Computed values

crystal & case & method & remark & result \\
\hline
(110)-oriented Si surface capped with H atoms & reaction SiH3CH3(g) + H* → SiH2CH3* + H2(g) (exchange with a surface group; the molecule's Si atom gives one of its own H atoms to the leaving group, and takes the surface's) at a surface Si atom, periodic cell with a 1.25 nm² cross section & RPBE//r²SCAN+rVV10 & not checked against measurements & E$_{ads}$ before reaction (negative = bound) 0.10 eV; final-state energy with the by-product desorbed, referenced to the isolated reactants 0.34 eV; energy of reaction with all products still adsorbed, relative to the isolated reactants 0.35 eV; volatile by-product desorption energy -0.01 eV \\
α-cristobalite SiO$_{2}$(101) surface with 2.4 trimethylsiloxy groups/nm² and 2.4 OH/nm² & etch step (*O)Si(CH3)3 + HF(g) → *OH + SiF(CH3)3(g) (HF breaking the last Si-O back bond), lateral cell area of 1.63 nm² & ωB97M-V//r²SCAN+rVV10 with a CCSD(T) cluster correction & not checked against measurements & reactant adsorption energy before reaction (negative means binding) -0.49 eV; energy change of reaction, separated reactants to products after desorption -0.19 eV; energy of the adsorbed products relative to the separated reactants, before desorption -0.79 eV; ΔE$_{des}$ of the gaseous product 0.60 eV \\